First-principles data

Calculations on rhombohedral KNbO3 (R3m) (-2.25% biaxial strain in the (0001) plane) with DFT (PBE) yield a ΔE vs. the undeformed cell of 12.01 meV per atom and an average of the two in-plane principal stresses (tension taken as positive) of -6.751 GPa.
Calculations on KZnSb (P-6m2) (+3% biaxial strain in the (0001) plane) with DFT (PBEsol) yield a ΔE vs. the undeformed cell of 17.92 meV per atom and an average of the two in-plane principal stresses (tension taken as positive) of 2.959 GPa.